Calculated properties

Q: What does DFT (r2SCAN) give for YSc5C4 [C2/m]?
A: The average distance from Y to its 3 nearest neighbors is 2.521 Å and the average distance from Sc to its 3 nearest neighbors is 2.267 Å.